Within r2SCAN+rVV10, TaNbCr4C4N2 [Imm2, no. 44] (remark: doubtful: it includes the strain energy of another functional's geometry) is found to have an energy of mixing from NbCr2C2N and TaCr2C2N in the Amm2 structure of 0.282 meV/atom.